First-principles data

Crystal, Case, Method, Remark, Activation barrier from the separately adsorbed reactants [eV]
SiH4* + F* → SiH3* + HF* over Ir(211) at an F precoverage of 12.8 per nm², simulation cell of 1.09 nm² in the surface plane, RPBE//rev-vdW-DF2, "the layer rearranges into a higher form than its reference, and a lower one may exist; a pose with a barely broken bond is lower; an adsorbed state may be short-lived; it may split as it lands", 0.93
reaction Rh(C2H4)2(acac)* + O* → Rh(C2H4)2* + CH3C(O)2CHC(CH3)O* on Rh(211) precovered with 7.9 O per nm², "1.78 nm² cell, acac: acetylacetonate", r2SCAN+rVV10//rev-vdW-DF2, "the same calculation in rev-vdW-DF2 missed its lab check on clean surfaces' barriers; the surface itself rearranges; the layer rearranges into a higher form than its reference, and a lower one may exist; the barrier may be too high, as the path starts above the reactants' lowest state; only an estimate, as no saddle converged; the slab's lower magnetic state isn't used", 2.67